When a Si dangling bond (backed by three Si) near the interface of SiO2 on Si(001) (model 3) (0.8 Å into the Si from interface 2, total charge 0, reaction: Si• + HCl → Si-Cl + H) is calculated with HISS (remark: one path at one site in one model; the start was held apart, and is no minimum; the released atom ends up bonded, not free; may include a change elsewhere in the stack; not checked against measurements), the initial-state energy relative to the isolated neutral dangling bond and gas-phase HCl is 1.04 eV.
When a Ge dangling bond (backed by two O and one Ge) near the interface of GeO2 on Ge(001) (model 2) (1.1 Å into the amorphous GeO2 from interface 1, total charge 0, reaction: Ge• + HCl → Ge-Cl + H) is calculated with RPBE (remark: one path at one site in one model; the released atom ends up bonded, not free; may include a change elsewhere in the stack; the start is hardly a minimum; not checked against measurements), the initial-state energy relative to the isolated neutral dangling bond and gas-phase HCl is 1.35 eV.
When a Si dangling bond (backed by two Si and one Ge, a model of the Pb1 centre) near the interface of SiO2 on Si0.5Ge0.5(001) coherently strained to Si (1.0 Å into the Si0.5Ge0.5 from interface 1, total charge 0, reaction: Si• + HCl → Si-Cl + H) is calculated with r²SCAN+rVV10 (remark: one path at one site in one model; not checked against measurements), the initial-state energy relative to the isolated neutral dangling bond and gas-phase HCl is -0.29 eV, the energy change from the isolated neutral dangling bond and gaseous HCl to the final state is 1.02 eV and the reaction energy from isolated reactants to isolated products is 1.18 eV.
When trivalent Ge center back-bonded to two Ge atoms and one O atom near the Ge(001)/SiO2 interface (0.6 Å into the Ge from interface 1, total charge 0, reaction: Ge• + HCl → Ge-Cl + H) is calculated with HISS (remark: one path at one site in one model; the released atom ends up bonded, not free; an end point may not be fully relaxed; may include a change elsewhere in the stack; the path dips below its start; not checked against measurements), the initial-state energy relative to the isolated neutral dangling bond and gas-phase HCl is 0.57 eV.